Calculated properties

formula & space group & case & functional & refractive index n at 589 nm (below the direct band gap) & refractive-index anisotropy Δn at 589 nm (when below the direct energy gap) \\
\hline
B$_2$S$_3$ & P1 & gap: G0W0, wavelength: 589, thickness: 500 & r2SCAN with independent particles and G0W0's gap, at 589 nm & 2.11 & 0.606 \\
P$_4$O$_9$ & Pm & gap: own, wavelength: 589, thickness: 500 & r2SCAN with independent particles and r2SCAN's gap, at 589 nm & 1.76 & 0.164 \\
lead titanium oxide PbTiO$_3$ & R3m & gap: HSE06, wavelength: 589, thickness: 500 & r2SCAN+rVV10 with independent particles and HSE06's gap, at 589 nm & 2.61 & 0.121 \\
LiPS4 & C2/m & gap: HSE06, wavelength: 589, thickness: 500 & r2SCAN+rVV10 with independent particles and HSE06's gap, at 589 nm & 2.21 & 0.388 \\
CsSbF$_6$ & R$\bar{3}$ & gap: HSE06, wavelength: 589, thickness: 500 & r2SCAN with independent particles and HSE06's gap, at 589 nm & 1.45 & 0.008 \\
potassium nitride KN$_3$ & C2/m & gap: HSE06, wavelength: 589, thickness: 500 & r2SCAN with independent particles and HSE06's gap, at 589 nm & 1.76 & 0.828 \\
strontium rhenium oxide SrRe$_2$O$_8$ & P4/nnc & gap: own, wavelength: 589, thickness: 500 & r2SCAN with independent particles and r2SCAN's gap, at 589 nm & 1.89 & 0.006 \\
Na$_4$ZnPBr$_3$ & P6$_3$/mmc & gap: HSE06, wavelength: 589, thickness: 500 & r2SCAN with independent particles and HSE06's gap, at 589 nm & 2.22 & 0.454 \\
potassium copper thorium selenide KCuThSe$_3$ & Cmcm & gap: HSE06, wavelength: 589, thickness: 500 & r2SCAN with independent particles and HSE06's gap, at 589 nm & 2.59 & 0.302 \\
MgBe2Cl6 & C2 & gap: HSE06, wavelength: 589, thickness: 500 & r2SCAN+rVV10 with independent particles and HSE06's gap, at 589 nm & 1.70 & 0.008 \\
Tc4O11F6 & P-1 & gap: G0W0, wavelength: 589, thickness: 500 & r2SCAN+rVV10 with independent particles and G0W0's gap, at 589 nm & 2.30 & 0.364 \\
ScSBr & Pmmn & gap: G0W0, wavelength: 589, thickness: 500 & r2SCAN with independent particles and G0W0's gap, at 589 nm & 2.21 & 0.164 \\
lutetium aluminum fluoride LuAlF$_6$ & R$\bar{3}$ & gap: HSE06, wavelength: 589, thickness: 500 & r2SCAN with independent particles and HSE06's gap, at 589 nm & 1.40 & 0.000 \\
lithium copper oxide LiCuO$_2$ & P2$_1$/c & gap: HSE06, wavelength: 589, thickness: 500 & r2SCAN+rVV10 with independent particles and HSE06's gap, at 589 nm & 3.58 & 0.892 \\
HgCdS2 & Ibam & gap: HSE06, wavelength: 589, thickness: 500 & r2SCAN+rVV10 with independent particles and HSE06's gap, at 589 nm & 2.68 & 0.514 \\
cubic BAs & F$\bar{4}$3m & gap: HSE06, wavelength: 589, thickness: 500 & r2SCAN with independent particles and HSE06's gap, at 589 nm & 3.06 & 0.000 \\
Hg3TiMoO2F8 & Pc & gap: G0W0, wavelength: 589, thickness: 500 & r2SCAN with independent particles and G0W0's gap, at 589 nm & 1.92 & 0.376 \\
sodium mercury indium oxide NaHg$_2$InO$_4$ & C2/m & gap: HSE06, wavelength: 589, thickness: 500 & r2SCAN with independent particles and HSE06's gap, at 589 nm & 2.17 & 0.396 \\
RbSbS$_2$ & C2/c & gap: HSE06, wavelength: 589, thickness: 500 & r2SCAN with independent particles and HSE06's gap, at 589 nm & 2.45 & 0.766 \\
Mg$_6$Al$_6$Ge$_4$S$_{19}$ & Pm & gap: HSE06, wavelength: 589, thickness: 500 & r2SCAN+rVV10 with independent particles and HSE06's gap, at 589 nm & 2.47 & 0.073 \\
RbICl & I4/mmm & gap: HSE06, wavelength: 589, thickness: 500 & r2SCAN+rVV10 with independent particles and HSE06's gap, at 589 nm & 2.07 & 1.062 \\
potassium magnesium molybdenum nitride K$_4$MgMoN$_4$ & I222 & gap: HSE06, wavelength: 589, thickness: 500 & PBEsol with independent particles and HSE06's gap, at 589 nm & 2.22 & 0.263 \\
RbKWO4 & C2/m & gap: HSE06, wavelength: 589, thickness: 500 & r2SCAN with independent particles and HSE06's gap, at 589 nm & 1.73 & 0.015 \\
Ba(N$_3$)Cl & P2$_1$/m & gap: HSE06, wavelength: 589, thickness: 500 & r2SCAN with independent particles and HSE06's gap, at 589 nm & 1.89 & 0.591 \\
Cs$_3$AsO$_4$ & I$\bar{4}$2m & gap: HSE06, wavelength: 589, thickness: 500 & r2SCAN with independent particles and HSE06's gap, at 589 nm & 1.68 & 0.004 \\
potassium sodium gallium phosphide K$_2$NaGaP$_2$ & Ibam & gap: HSE06, wavelength: 589, thickness: 500 & r2SCAN with independent particles and HSE06's gap, at 589 nm & 2.81 & 0.182 \\
AgNbMoO6 & P-421m & gap: HSE06, wavelength: 589, thickness: 500 & r2SCAN with independent particles and HSE06's gap, at 589 nm & 2.53 & 0.088 \\
PbS$_{2}$C$_{2}$N$_{2}$ & C2/c, #15 & gap: own, wavelength: 589, thickness: 500 & r2SCAN with independent particles and r2SCAN's gap, at 589 nm & 2.56 & 0.841 \\
KOCN & Ima2 & gap: HSE06, wavelength: 589, thickness: 500 & r2SCAN with independent particles and HSE06's gap, at 589 nm & 1.60 & 0.209 \\
tin tungsten oxide SnWO$_4$ & P2$_1$/c & gap: G0W0, wavelength: 589, thickness: 500 & r2SCAN with independent particles and G0W0's gap, at 589 nm & 2.35 & 0.150 \\
Cs2KLuF6 & Fm-3m & gap: HSE06, wavelength: 589, thickness: 500 & r2SCAN with independent particles and HSE06's gap, at 589 nm & 1.47 & 0.000 \\
TlAsF$_6$ & R$\bar{3}$ & gap: HSE06, wavelength: 589, thickness: 500 & r2SCAN with independent particles and HSE06's gap, at 589 nm & 1.59 & 0.010 \\